Task: estimate the HSE06 result for HfIn (space group No. 129).
Answer: density of states within about 0.2 eV of the Fermi level 0.505 states/eV per atom and mean Fermi velocity 5.240 10⁵ m/s

Q: What does LDA (VWN) give for CdI2-type PdTe2 (uniaxial strain ∥ [0001]: -2.25%)?
A: The density of states within about 0.2 eV of the Fermi level is 0.492 states/eV per atom and the mean Fermi velocity is 6.414 10⁵ m/s.

Task: estimate the r2SCAN result for Ru5Ni (space group No. 123) (lattice fixed to that of Fe5Ni).
Answer: density of states within about 0.2 eV of the Fermi level 0.956 states/eV per atom

Task: estimate the PBEsol result for TiPt2Al (space group No. 225).
Answer: density of states within about 0.2 eV of the Fermi level 0.839 states/eV per atom and mean Fermi velocity 3.937 10⁵ m/s

Q: What does TM give for MoPd4 (space group No. 166) (ε_biax = +1.5% in the (0001) plane)?
A: The density of states within about 0.2 eV of the Fermi level is 1.329 states/eV per atom, the energy relative to the unstrained cell is 8.542 meV/atom and the mean in-plane stress, positive in tension is 6.021 GPa.

Q: What does HISS give for Ga4Si (space group I4/m)?
A: The density of states within about 0.2 eV of the Fermi level is 0.346 states/eV per atom.

Q: What does r2SCAN+SOC give for A15 V3Sn?
A: The density of states within about 0.2 eV of the Fermi level is 1.425 states/eV per atom.

Task: estimate the PBEsol result for ScMo5 (space group C2/m) (+0.75% biaxial strain in the (001) plane).
Answer: density of states within about 0.2 eV of the Fermi level 0.675 states/eV per atom, energy relative to the unstrained cell 2.217 meV/atom and mean in-plane stress, positive in tension 2.981 GPa

Q: What does HISS give for Ti4GeSiC2 (space group P-6m2)?
A: The density of states within about 0.2 eV of the Fermi level is 0.278 states/eV per atom.

Task: estimate the HSE06 result for TiPdZnIn (space group No. 216).
Answer: density of states within about 0.2 eV of the Fermi level 0.404 states/eV per atom and mean Fermi velocity 5.138 10⁵ m/s

Task: estimate the LDA result for TiNi2Al3 (space group No. 123).
Answer: density of states within about 0.2 eV of the Fermi level 0.559 states/eV per atom

Q: What does r2SCAN+rVV10 give for Ca2Zn3La (space group P4/mmm)?
A: The density of states within about 0.2 eV of the Fermi level is 0.802 states/eV per atom.

Q: What does HSE06 give for ordered ZnS0.2Se0.4Te0.4 (space group No. 160)?
A: The density of states within about 0.2 eV of the Fermi level is 0.164 states/eV per atom.

Task: estimate the MS-B86bl result for Mg6AgGa2 (space group No. 189).
Answer: density of states within about 0.2 eV of the Fermi level 0.366 states/eV per atom

Task: estimate the optPBE-vdW result for Ti3CuAl2 (space group No. 123).
Answer: density of states within about 0.2 eV of the Fermi level 0.866 states/eV per atom, shear modulus (Hill average) 60.05 GPa, Young's modulus (Hill average) 153.6 GPa, elastic constant C11 174.7 GPa, elastic constant C12 75.11 GPa and elastic constant C13 95.94 GPa

Q: What does r2SCAN+D3(BJ) give for NbWS4 (space group Amm2)?
A: The density of states within about 0.2 eV of the Fermi level is 0.434 states/eV per atom.